First-principles data

GFN1-xTB (tight binding) gives C (R3̄m) (ε_[0001] = +1.2%, uniaxial) an E_strained − E_unstrained of 0.101 meV/atom and a uniaxial stress σ (positive in tension) of 0.302 GPa. rSCAN gives KNbO₃ (P4mm) (ε_[001] = -4.5%, uniaxial) an E_strained − E_unstrained of 15.00 meV/atom and a uniaxial stress σ (positive in tension) of -3.942 GPa. GGA-PBEsol predicts that B₃As₂Sb (Imm2) (ε_[010] = +1.5%, uniaxial) has an E_strained − E_unstrained of 2.711 meV/atom and a uniaxial stress σ (positive in tension) of 3.874 GPa. optB86b-vdW gives wurtzite CdSe (P63mc) (-0.5% biaxial strain in the (0001) plane) an E_strained − E_unstrained of 0.447 meV/atom and a mean in-plane stress σ∥ (positive = tensile) of -0.378 GPa. PET-OMat-S (machine-learned potential) predicts that Hf₂N₂S (Immm) (uniaxial strain ∥ [010]: -3.6%, transverse dimensions constant) has an E_strained − E_unstrained of 18.38 meV/atom and a uniaxial stress σ (positive in tension) of -10.16 GPa. GGA-PBEsol predicts that ordered In₀.₅Ga₀.₂₅Al₀.₂₅P₀.₇₅Sb₀.₂₅ (Cm) (+2% biaxial (001) strain at constant perpendicular cell length) has an E_strained − E_unstrained of 8.718 meV/atom and a mean in-plane stress σ∥ (positive = tensile) of 2.704 GPa. r²SCAN+D4 predicts that alpha-rhombohedral B (biaxially strained by +2.4% in the (0001) plane) has an E_strained − E_unstrained of 13.98 meV/atom and a mean in-plane stress σ∥ (positive = tensile) of 12.28 GPa. r²SCAN predicts that ordered Zn₁.₅Hg₀.₅WO₄ (P1) (ε_[001] = -2.4%, uniaxial) has an E_strained − E_unstrained of 1.483 meV/atom and a uniaxial stress σ (positive in tension) of -1.431 GPa. LDA predicts that beta-As₂Te₃ (ε_[0001] = -4.5%, uniaxial) has an E_strained − E_unstrained of 8.859 meV/atom and a uniaxial stress σ (positive in tension) of -2.376 GPa. SevenNet-0 (machine-learned potential) predicts that AgGaO₂ (I4̄2d) (ε_[110] = -2.4%, uniaxial) has an E_strained − E_unstrained of 1.828 meV/atom and a uniaxial stress σ (positive in tension) of -1.720 GPa. GGA-PBEsol gives rhombohedral CdSnO₃ (biaxially strained by +1.2% in the (101̄0) plane) an E_strained − E_unstrained of 2.302 meV/atom and a mean in-plane stress σ∥ (positive = tensile) of 2.342 GPa. SevenNet-0 (machine-learned potential) predicts that Ca₂AuCuP₂ (P6̄m2) (biaxially strained by +0.5% in the (101̄0) plane) has an E_strained − E_unstrained of 0.264 meV/atom and a mean in-plane stress σ∥ (positive = tensile) of 0.420 GPa. SevenNet-l3i5 (machine-learned potential) gives Mn₂CoGa (F4̄3m) (biaxially strained by +1.2% in the (001) plane) an E_strained − E_unstrained of 0.792 meV/atom and a mean in-plane stress σ∥ (positive = tensile) of 0.849 GPa. GGA-PBEsol gives TlTeS (P1) (biaxially strained by +2.25% in the (001) plane) an E_strained − E_unstrained of 2.047 meV/atom and a mean in-plane stress σ∥ (positive = tensile) of 0.482 GPa. r²SCAN predicts that K₂Li₄LaAcAs₄ (C2/m) (biaxially strained by +1% in the (001) plane) has an E_strained − E_unstrained of 1.096 meV/atom and a mean in-plane stress σ∥ (positive = tensile) of 0.678 GPa. r²SCAN predicts that BeHg₄Se₅ (I4̄) (+2% biaxial (001) strain at constant perpendicular cell length) has an E_strained − E_unstrained of 7.222 meV/atom and a mean in-plane stress σ∥ (positive = tensile) of 2.094 GPa.